Calculated properties

* Sb4Ta5 (I4/m), neutral vacancy on the tantalum sublattice (V_Ta) (12-fold site), Sb-rich limit, 27-atom supercell: DFT (r2SCAN) ΔE_f 3.0 eV
* Cd3S2Te (P3m1), neutral vacancy on the sulfur sublattice (V_S) (site 1 of 2), 24-atom supercell, elemental reference states: DFT (LDA) (remark: doubtful: it includes the strain energy of another functional's geometry) ΔE_f 3.3 eV
* In3Ga4AlAs8 (Cm), neutral In vacancy (site 1 of 3), 32-atom cell, from the pure elements: PET-OMat-S+D3(BJ) (machine-learned potential) ΔE_f 3.0 eV
* Pb7SSe5Te (Cm), neutral Pb vacancy (site 5 of 7), 42-atom cell, from the pure elements: BEEF-vdW (remark: doubtful: it includes the strain energy of another functional's geometry) ΔE_f 2.1 eV
* CoNi2RuSi8 (I4/mmm), neutral ruthenium antisite on the silicon site (Ru_Si) (site 1 of 2), 24-atom supercell, elemental reference states: MACE-MPA-0 (machine-learned potential) ΔE_f 0.6 eV
* PbSr3Te4 (P4/mmm), neutral native strontium interstitial (Sr_i), 32-atom supercell, elemental reference states: DFT (LDA) (remark: doubtful: it includes the strain energy of another functional's geometry) ΔE_f -1.4 eV
* Hf3Se4Te4Ti (P3m1), neutral hafnium antisite on the tellurium site (Hf_Te) (site 4 of 4), 36-atom supercell, elemental reference states: BEEF-vdW (remark: doubtful: it includes the strain energy of another functional's geometry) ΔE_f 3.3 eV
* Hf2O8TiV (Pmmm), neutral titanium antisite on the hafnium site (Ti_Hf) (site 2 of 2), 36-atom supercell, elemental reference states: MS-B86bl (remark: doubtful: it includes the strain energy of another functional's geometry) ΔE_f 1.2 eV
* GaIrZr4 (I422), neutral vacancy on the iridium sublattice (V_Ir), 24-atom supercell, elemental reference states: hybrid DFT (HSE06) (remark: doubtful: it includes the strain energy of another functional's geometry) ΔE_f 2.8 eV
* AlGaIn4N6 (R3), neutral vacancy on the indium sublattice (V_In) (site 2 of 2), 24-atom supercell, elemental reference states: DFT-PBEsol ΔE_f 6.0 eV
* GaInS2 (I4/mcm), neutral vacancy on the sulfur sublattice (V_S), 32-atom supercell, elemental reference states: r2SCAN-L (remark: doubtful: it includes the strain energy of another functional's geometry) ΔE_f 2.4 eV
* Fe12Pd3Pt (Im-3m), neutral palladium antisite on the iron site (Pd_Fe), 32-atom supercell, elemental reference states: MS-B86bl (remark: doubtful: it includes the strain energy of another functional's geometry) ΔE_f -0.3 eV
* B4NiY (I4/mmm), neutral vacancy on the yttrium sublattice (V_Y) (site 2 of 2), 24-atom supercell, elemental reference states: DFT (LDA) (remark: doubtful: it includes the strain energy of another functional's geometry) ΔE_f 5.7 eV
* BiSn5Y8 (I-4), neutral vacancy on the tin sublattice (V_Sn) (site 2 of 2), 28-atom supercell, elemental reference states: r2SCAN+SOC (remark: doubtful: it includes the strain energy of another functional's geometry) ΔE_f 3.5 eV
* Hf2Se10SnZr2 (P-3m1), neutral vacancy on the zirconium sublattice (V_Zr), 45-atom supercell, elemental reference states: r2SCAN-L (remark: doubtful: it includes the strain energy of another functional's geometry) ΔE_f 7.6 eV
* Sc2NiIn8 (P4/mmm), neutral B interstitial, 33-atom cell, from the pure elements: DFT (r2SCAN) ΔE_f 2.0 eV
* As2CdSr2 (Cmc21), neutral vacancy on the arsenic sublattice (V_As) (8-fold site), 30-atom supercell, elemental reference states: AM05 (remark: doubtful: it includes the strain energy of another functional's geometry) ΔE_f 2.9 eV
* Cd5STe4 (Cm), neutral hydrogen in an interstitial position (H_i), 30-atom supercell, elemental reference states: DFT (LDA) (remark: doubtful: it includes the strain energy of another functional's geometry) ΔE_f 1.0 eV
* AgMo4Pt3 (Cmm2), neutral nitrogen in an interstitial position (N_i), 32-atom supercell, elemental reference states: DFT-PBEsol ΔE_f 0.1 eV
* Ge2N8Si3Sn (Imm2), neutral vacancy on the nitrogen sublattice (V_N) (next to 1 Ge and 3 Si), 28-atom supercell, elemental reference states: DFT (r2SCAN) ΔE_f 4.4 eV
* La2O6PbSn (R3), neutral vacancy on the lead sublattice (V_Pb), 40-atom supercell, elemental reference states: r2SCAN+D3(BJ) (remark: doubtful: it includes the strain energy of another functional's geometry) ΔE_f 3.0 eV
* Ba2Fe3LaO9 (P-3m1), neutral lanthanum antisite on the barium site (La_Ba), 45-atom supercell, elemental reference states: DFT-PBEsol ΔE_f -2.5 eV
* Au6Ge3Sr2 (P31m), neutral vacancy on the strontium sublattice (V_Sr), 33-atom supercell, elemental reference states: r2SCAN+SOC (remark: doubtful: it includes the strain energy of another functional's geometry) ΔE_f 3.6 eV
* IrSrTa (P4/nmm), neutral vacancy on the tantalum sublattice (V_Ta), 24-atom supercell, elemental reference states: DFT (r2SCAN) ΔE_f 2.6 eV